1. Mg_2/Si(100)-p(2×2), clean, asymmetric dimers, most stable configuration found, no reaction with the surface: DFT-PBEsol (remark: the same calculation in r2SCAN+rVV10 missed its lab check) energy per atom relative to the bulk metal -0.11 eV, binding energy per atom relative to free atoms (positive = bound) 1.83 eV
2. silanol-terminated SiO2(101) in the α-cristobalite structure, α_OH = 4.9 OH/nm² (single silanols only), reaction O-VO(OiPr)2* + H → O-VO(OiPr)(OCMe2)* + H2 (hydrogen abstraction by a radical; following O-H* + VO(OiPr)3 → O-VO(OiPr)2* + iPrOH; the grafted V is bonded to one O of the surface), periodic surface cell, 1.63 nm²: ωB97M-V//r²SCAN+rVV10 (remark: not checked against measurements) ΔE_ads before reaction (negative if bound) 0.15 eV, E(separated products) − E(separated reactants) -1.80 eV, ΔE_rxn from the separated reactants to the separated products, at the most favourable site found -2.02 eV, reaction energy from separated reactants to adsorbed products, before desorption -1.87 eV, desorption energy E_des (gaseous product) 0.07 eV
3. adsorbate-free rutile SnO2(110), etch step SOCl2(g) → Cl (on 1 Sn) + SOCl (on 1 O and 1 Sn) (SOCl2 breaking its S-Cl bond), supercell cross-section 1.29 nm²: HSE06-D3(BJ)//r²SCAN+rVV10 (remark: sensitive to the slab's thickness) calculated energy gap E_g of the thin slab with its surface states prior to the reaction 2.37 eV, E_HOMO (slab, before reaction, vs. vacuum) -8.66 eV, energy of the lowest unoccupied state of the initial slab, referenced to vacuum -6.29 eV, calculated band gap of the thin slab with adsorbed products, including surface states 2.17 eV
4. gaseous PdF2, name: palladium difluoride: binary-encounter-Bethe (BEB) theory on Hartree-Fock orbitals with an ωB97M-V threshold (remark: not checked against measurements; a ground state's spin is unsure) total electron-impact ionization cross section Q_ion(12 eV) 0.00294 Å²
5. the reaction HCOOH* → HCO* + OH* on Ru(10-15) precovered with 1.2 dmbd per nm², 1.69 nm² cell, dmbd: 2,3-dimethylbutadiene: optB88-vdW//rev-vdW-DF2 (remark: the same calculation in rev-vdW-DF2 missed its lab check on clean surfaces' barriers; the clean surface's cell may differ in width) change in apparent activation energy relative to the clean surface, both measured from the gas phase -0.08 eV
6. bare (0001)-oriented β-Si3N4 surface, Cl atom (in Cl2HSi; bonded to Si, and to Si of the surface) of reacted SiHCl3 (split into Cl2HSi (on N and Si) and Cl (on Si)), 0.67 nm⁻² coverage: r²SCAN on r²SCAN+rVV10 geometries (remark: the surface is metastable, as it has a lower form; other products may be lower) atoms-in-molecules (AIM) charge on Cl in the ground state -0.75 e, Bader atomic charge q(Cl) in the core-hole final state, hole charge counted -0.05 e, ΔN_Bader of the adsorbate (core-hole state minus ground state, overestimates charge transfer) 0.24
7. beta-Ga2O3, vacancy–indium complex (V(O)–In(Ga)), charge +1, spin 1/2, on the Ga site with 4 O at a mean 1.84 Å and the O site with 3 Ga at a mean 1.91 Å, about Cs symmetry, nucleus: In with 3 O at 2.05 to 2.07 Å, part of the defect and with the most spin: PBEsol on HSE06 geometries (remark: this charge is never the stable one) NQCC of ¹¹⁵In 98.7 MHz, Voronoi atomic spin population ρ 0.359 electrons
8. layered hexagonal (held flat) GaN with Ca on 16.7% of the cation sites and Si on 16.7% of the cation sites, clamped to the wurtzite phase's (0001) plane at 0% biaxial strain, one quasi-random Ga32Ca8Si8N48 cell: r²SCAN+rVV10 (remark: not checked against measurements) a-axis lattice constant 3.233 Å, lattice constant c 5.138 Å
9. gaseous Cu(NH3), name: amminecopper: CCSD(T)//ωB97X-D3(BJ) (remark: not checked against measurements) adiabatic electron affinity (AEA) with the anion as a loose complex of fragments 0.89 eV, anion VDE (anion is a weakly bound complex of fragments) 1.47 eV
10. dissociation of adsorbed CH3OH to adsorbed CH2OH and H on Rh(211) with 1.7 preadsorbed acetylacetonate ligands per nm², 1.78 nm² cell, acac: acetylacetonate: optB88-vdW//rev-vdW-DF2 (remark: the same calculation in rev-vdW-DF2 missed its lab check on clean surfaces' barriers; the barrier may be too high, as the path starts above the reactants' lowest state; the clean surface's cell may differ in width) change in apparent activation energy relative to the clean surface, both measured from the gas phase -0.02 eV
11. mixed H/Cl-terminated Ge(110), made from the one-H-per-top-Ge-atom surface by replacing 8.8 H per nm² with Cl, 1.36 nm^2 surface supercell: r²SCAN+rVV10 (remark: this method missed its lab check on level shifts) change in the vacuum level from the unmodified surface, with potentials aligned deep in the slab 1.85 eV
12. Al(CH3)3F* → Al(CH3)2F* + CH3* on Mo(321): harmonic transition-state theory on rev-vdW-DF2 (remark: this method missed its lab check on barriers; a bond is so stretched that an adsorbate may be little more than its pieces) 200 °C forward rate constant, log10(k/s⁻¹) 12.7, 300 °C forward rate constant, log10(k/s⁻¹) 12.8, 400 °C forward rate constant, log10(k/s⁻¹) 12.8
13. wurtzite GaN (P63mc), iron–boron complex (Fe(Ga)–B(Ga)), charge -1, spin 2, about C1 symmetry, nucleus: Ga with 4 N at 1.91 to 2.00 Å, 3.09 Å from the atom with the most spin: r²SCAN on HSE06 geometries (remark: the isotropic part lacks core polarization; in a test radical the isotropic part was over 25% off the all-electron value) ⁶⁹Ga isotropic hyperfine coupling 5.24 MHz, b(⁶⁹Ga) (axial hf term, A∥ = a + 2b) 0.61 MHz
14. zinc-blende AlP, nickel interstitial (Ni(i)), 1 × 10²⁰ neutral defects per cubic centimeter: HSE06 (partly with r²SCAN force constants) + T-matrix and Boltzmann transport (remark: the same calculation in r2SCAN missed its lab check; rough, as an atom is too loosely held to be harmonic) lattice thermal conductivity reduction at room temperature 39 %, additional thermal resistivity at room temperature 6.1 m K/kW
15. m-HfO2, niobium–barium complex (Nb(Hf)–Ba(Hf)), charge -2, spin 1/2, about C1 symmetry, nucleus: O with 1 Nb at 2.06 Å and 2 Hf at 2.07 to 2.13 Å, 2.06 Å from the atom with the most spin: PBEsol on HSE06 geometries isotropic part of the ¹⁷O hyperfine tensor 3.60 MHz, anisotropic ¹⁷O hyperfine coupling constant b (A∥ = a + 2b) -3.60 MHz, C_Q(¹⁷O) 1.73 MHz, Voronoi atomic spin population ρ 0.037 electrons
16. MoBr on Si-terminated Mo3Si(110) with 8.9 O atoms per nm² preadsorbed, cell cross-section 1.35 nm^2: RPBE//rev-vdW-DF2 (remark: the same calculation in rev-vdW-DF2 missed its lab check on clean surfaces; the surface itself rearranges; the layer rearranges into a lower form than its reference) ΔE_f (vs. Mo(s), HBr(g), H2(g)) -0.40 eV, change in adsorption energy relative to the clean surface (positive = weaker binding) 0.36 eV
17. alpha-Al2O3 (R-3c), hydrogen–carbon complex (H(i)–C(O)), net magnetization 1 μB (q = +2), 0 μB (q = +1), metastable geometry for q = +2: HISS (remark: one charge is never the lowest (negative U); such values missed their lab check) vertical PL energy, conduction band electron captured by the defect at q = +2 4.77 eV, E_abs for electron photoemission to the conduction band from q = +1 (vertical) 8.77 eV, photon energy of vertical emission on hole capture at charge +1, if radiative 0.68 eV, vertical photoionization energy for hole emission from charge state +2 4.68 eV
18. initially bare Ir(111), after adsorbing 7.9 O per nm², reaction H2O(g) → O(surface) + H2(g), 0.76 nm² cell: r²SCAN+rVV10 (remark: this method missed its lab check) average reaction energy from zero to this coverage 0.69 eV
19. polar orthorhombic (Pca21) ZrO2 with Ti on 12.5% of the cation sites, (111) thin film, in-plane biaxial strain -2%, one Zr28Ti4O64 quasirandom supercell, homogeneous ferroelectric switching along the Pbcm path in which O²⁻ penetrates the cation planes: HSE06 on r²SCAN+rVV10 geometries calculated bandgap (at the transition state) 4.7 eV
20. Pb2ZrTiO6 (R3m), platinum substitutional on titanium (Pt(Ti)): DFT (r2SCAN) (remark: the spin is unsure) unpaired-electron count n_unp at a net charge of +1 1, unpaired-electron count n_unp at a net charge of 0 0.0, unpaired-electron count n_unp at a net charge of -2 0.0
21. Ga3AlP4 (P-43m), Ca on Ga's site, an ordered alloy: r²SCAN with HSE06 band edges (remark: such peaks were too low in GaN; this method missed its lab check on levels) E_em (radiative e⁻ capture, initial charge 0) 1.70 eV
22. non-crystalline In–Ga–Zn oxide with [In]:[Ga]:[Zn] = 2:1:3, Zn atom (bonded to 4 O; 2.47 Å from the defect) at interstitial H (charge +1; as a hydroxyl; nearest metals Zn at 2.3 Å, Zn at 2.5 Å, Zn at 2.5 Å, Zn at 2.6 Å and Ga at 2.8 Å): HSE06 on r²SCAN geometries (remark: such values missed their lab check; a learned potential made the glass) ⁶⁷Zn quadrupolar coupling constant C_Q -26.6 MHz
23. RuAl (Pm-3m), kink in the step along [1-11] on the (110) surface, unreconstructed, from the vicinal (6 5 -2) surface with kinks 8.6 Å apart and terraces 8.0 Å wide, the sort of kink that has 0.5 fewer Al atoms than the crystal and its terraces would have, for the Al atom with 8 neighbours within 3.09 Å: DFT-PBEsol atomic shift from the bulk-truncated position perpendicular to the vicinal plane (positive toward the vacuum) -0.09 Å, mean signed deviation of bond lengths from their bulk values -0.9 %
24. hydrogen at an interstitial site near the junction of orthorhombic-phase HfO2(100) and amorphous Al2O3, host a-Al2O3, depth from interface 1: 3.5 Å, bonded neighbors: 1 O at q = +1, 2 Al at q = -1: hybrid DFT (HSE06) (remark: one site in one model; its depth differs with its charge; this method missed its lab check; includes rebonding) mass-weighted displacement ΔQ between charge states +1 and -1 10.4 amu^½ Å